DFT results

| crystal | space group | theory | electron band mass [m_e] |
|---|---|---|---|
| MgSn2O3 | P4mm | rev-vdW-DF2 | 0.86 |